Computed values

C4H6O (C2/c) by r²SCAN+D3(BJ) → energy of formation -0.22 eV per atom
C6H4S4 (P2_1/c) by rVV10 → energy of formation 0.09 eV per atom
Ti3Si (Fm-3m) by HSE06 → energy of formation -0.41 eV per atom
Ti2CoCu (I4/mmm) by LDA (remark: doubtful: it includes the strain energy of another functional's geometry) → energy of formation -0.16 eV per atom
VNbTi2Si4 (Pmmm) by HSE06 (remark: doubtful: it includes the strain energy of another functional's geometry) → energy of formation -0.50 eV per atom
scandium aluminate (ScAlO3) (P2_1/m) by GGA-PBEsol → energy of formation -3.33 eV per atom
Al2Ru3Si (Cmmm) by MACE-MPA-0 (machine-learned potential) → energy of formation -0.71 eV per atom
Al4Ni3Ru (P4/mmm) by AM05 → energy of formation -0.67 eV per atom
Ag2SbGaTe4 (C2) by r²SCAN+D3(BJ) (remark: doubtful: it includes the strain energy of another functional's geometry) → energy of formation -0.09 eV per atom
CuPdSn2S6 (Cm) by rev-vdW-DF2 → energy of formation -0.35 eV per atom
Cu3Li3P2S8 (P1) by PET-OMat-S (machine-learned potential) → energy of formation -0.63 eV per atom
TaGe (P2_13) by r²SCAN → energy of formation -0.31 eV per atom